[r2SCAN] Rb3Li2CuF9 in P-3m1: magnetisation = 0.055 T, spin polarisation at Fermi level = 100 %
[r2SCAN+U] BaYb2CoO5 in Pnma: magnetisation = 0.29 T
[r2SCAN] Sr12Pd5In in Immm: magnetisation = 0.023 T, spin polarisation at Fermi level = -20 %
[r2SCAN] V-Ni compound VNi7 in Fm-3m: magnetisation = 0.32 T, spin polarisation at Fermi level = -81 %
[r2SCAN+U] Zn2CoTa2O8 in C2/c: magnetisation = 0.24 T
[r2SCAN+rVV10] Ca12As5N2 in C2/m: magnetisation = 0.065 T, spin polarisation at Fermi level = 89 %
[r2SCAN+U+rVV10] rubidium cadmium chromium chloride Rb3CdCr2Cl9 in P-3m1: magnetisation = 0.24 T, spin polarisation at Fermi level = 100 %
[r2SCAN] Eu-Pd-Pt compound EuPdPt in Imma: magnetisation = 1.41 T, spin polarisation at Fermi level = 56 %
[r2SCAN] Yb2IrGe2 in C2/m: magnetisation = 0.078 T, spin polarisation at Fermi level = -75 %
[r2SCAN+U+rVV10] cesium calcium chromium bromide Cs3CaCr2Br9 in P-3m1: magnetisation = 0.20 T, spin polarisation at Fermi level = 100 %
[r2SCAN+rVV10] chromium titanium selenide CrTi2Se6 in C2/m: magnetisation = 0.15 T, spin polarisation at Fermi level = 17 %
[r2SCAN+U] cerium aluminum plutonium oxide CeAl2PuO6 in C2: magnetisation = 0.66 T